DFT results

Q: What does HSE06 on r2SCAN geometries give for a Zn atom (bonded to 5 O at 1.99 to 2.14 Å) in amorphous Ga-Zn oxide (Ga:Zn = 1:5) (defect-free, quenched sample 5) (remark: such values missed their lab check; a learned potential made the glass)?
A: The ⁶⁷Zn quadrupolar coupling constant C_Q is 19.1 MHz.

Q: What does HSE06 on r2SCAN geometries give for a Zn atom (bonded to 4 O at 1.84 to 2.07 Å) in amorphous Ga-Zn-O with Ga:Zn = 2:1 (defect-free, quenched sample 5) (remark: such values missed their lab check; a learned potential made the glass)?
A: The ⁶⁷Zn quadrupolar coupling constant C_Q is -32.1 MHz.

Task: estimate the r2SCAN meta-GGA result for a Zn atom (bonded to 4 O; 2.62 Å from the defect) at interstitial H (charge +1; as a hydroxyl; nearest metals Zn at 2.2 Å, Zn at 2.6 Å, Ga at 2.7 Å, Ga at 2.8 Å and In at 2.9 Å) in amorphous In-Ga-Zn-O (In:Ga:Zn = 1:2:1) (remark: such values missed their lab check; a learned potential made the glass).
Answer: ⁶⁷Zn quadrupolar coupling constant C_Q -24.2 MHz and quadrupolar asymmetry parameter ηQ 0.64

Task: estimate the LAK on r2SCAN geometries result for a Zn atom (bonded to 4 O; 3.09 Å from the defect) at interstitial H (charge +1; as a hydroxyl; nearest metals Zn at 2.2 Å, Zn at 2.5 Å, In at 2.7 Å, In at 2.8 Å and Zn at 2.8 Å) in amorphous In-Zn-O with In:Zn = 1:3 (remark: such values missed their lab check; a learned potential made the glass).
Answer: ⁶⁷Zn quadrupolar coupling constant C_Q -18.9 MHz

Task: estimate the HSE06 on r2SCAN geometries result for a Zn atom (bonded to 4 O at 1.96 to 2.00 Å) in amorphous In-Ga-Zn-O (In:Ga:Zn = 1:1:4) (defect-free, quenched sample 6) (remark: such values missed their lab check; a learned potential made the glass).
Answer: ⁶⁷Zn quadrupolar coupling constant C_Q -19.6 MHz

Q: What does HSE06 on r2SCAN geometries give for a Zn atom (bonded to 4 O; 3.33 Å from the defect) at interstitial H (charge -1; as H on metal; nearest metals Zn at 1.7 Å, Zn at 1.7 Å, Zn at 2.1 Å, Zn at 2.6 Å and In at 3.1 Å) in amorphous In-Zn-O with In:Zn = 1:5 (remark: such values missed their lab check; a learned potential made the glass; usually not the lowest form at this charge)?
A: The ⁶⁷Zn quadrupolar coupling constant C_Q is -7.9 MHz.

Q: What does r2SCAN meta-GGA give for a Zn atom (bonded to 4 O; 3.03 Å from the defect) at an O vacancy holding one H (charge +1; as H on metal; the missing O was bonded to 2 In and 1 Ga; nearest metals Ga at 1.9 Å, In at 1.9 Å, In at 2.5 Å, Ga at 2.9 Å and Zn at 3.0 Å) in amorphous In-Ga-Zn oxide (In:Ga:Zn = 2:3:1) (remark: such values missed their lab check; a learned potential made the glass; the sign means little, as η is near 1)?
A: The ⁶⁷Zn quadrupolar coupling constant C_Q is -22.7 MHz and the quadrupolar asymmetry parameter ηQ is 0.94.

Q: What does r2SCAN meta-GGA give for a Zn atom (bonded to 4 O; 3.75 Å from the defect) at an O vacancy (charge +2; the missing O was bonded to 2 In and 2 Zn; nearest metals In at 2.4 Å, In at 2.4 Å, Zn at 2.6 Å, Zn at 3.4 Å and Zn at 3.5 Å) in amorphous In-Ga-Zn-O (In:Ga:Zn = 2:1:3) (remark: such values missed their lab check; a learned potential made the glass)?
A: The ⁶⁷Zn quadrupolar coupling constant C_Q is 21.2 MHz and the quadrupolar asymmetry parameter ηQ is 0.80.

Task: estimate the HSE06 on r2SCAN geometries result for a Zn atom (bonded to 4 O; 2.76 Å from the defect) at an O vacancy holding one H (charge +1; as H on metal; the missing O was bonded to 1 In and 3 Zn; nearest metals Zn at 1.9 Å, Zn at 1.9 Å, In at 2.4 Å, Zn at 2.8 Å and In at 3.0 Å) in amorphous In-Zn-O with In:Zn = 1:2 (remark: such values missed their lab check; a learned potential made the glass; includes a lasting rearrangement of the glass).
Answer: ⁶⁷Zn quadrupolar coupling constant C_Q 19.6 MHz

Q: What does LAK on r2SCAN geometries give for a Zn atom (neighbours O at 1.81, 1.89 and 2.01 Å; nearest metal Zn at 2.70 Å; 2.38 Å from the defect) at an O vacancy (charge +2; the missing O was bonded to 4 Zn; nearest metals Zn at 2.4 Å, Zn at 2.8 Å, Zn at 3.0 Å, Zn at 3.1 Å and Ga at 3.6 Å) in amorphous In-Ga-Zn oxide (In:Ga:Zn = 1:3:6) (remark: such values missed their lab check; a learned potential made the glass; includes a lasting rearrangement of the glass)?
A: The ⁶⁷Zn quadrupolar coupling constant C_Q is 52.8 MHz and the quadrupolar asymmetry parameter ηQ is 0.69.

Q: What does r2SCAN meta-GGA give for a Zn atom (bonded to 4 O at 1.89 to 2.22 Å) in amorphous Ga-Zn oxide (Ga:Zn = 1:1) (defect-free, quenched sample 7) (remark: such values missed their lab check; a learned potential made the glass)?
A: The ⁶⁷Zn quadrupolar coupling constant C_Q is 45.8 MHz and the quadrupolar asymmetry parameter ηQ is 0.67.

Q: What does HSE06 on r2SCAN geometries give for a Zn atom (bonded to 4 O at 1.92 to 2.06 Å) in amorphous Ga-Zn-O with Ga:Zn = 1:2 (defect-free, quenched sample 6) (remark: such values missed their lab check; a learned potential made the glass)?
A: The ⁶⁷Zn quadrupolar coupling constant C_Q is 19.0 MHz.